BaCaWO3F4 (space group Cc) was studied in PBEsol, where its mean distance from Ba to its 10 nearest neighbours equals 2.884 Å and its mean distance from Ca to its 10 nearest neighbours equals 2.658 Å. Within HSE06, BaSrLi₂Bi₂Te₆ (space group Pm, monoclinic) is found to have a mean distance from Ba to its 10 nearest neighbours of 3.672 Å and a mean distance from Sr to its 10 nearest neighbours of 3.606 Å. BaLiBiTe₃ (space group P2₁/m, monoclinic) was studied in HSE06, where its mean distance from Ba to its 10 nearest neighbours equals 3.696 Å.